Calculated properties

Compound & Symmetry & Method & Remark & Highest optical phonon frequency at Γ [1/cm] \\
\hline
C$_{3}$Hf$_{3}$N$_{2}$Nb$_{2}$ & I4/mmm, No. 139 & r2SCAN meta-GGA & without LO-TO splitting & 640 \\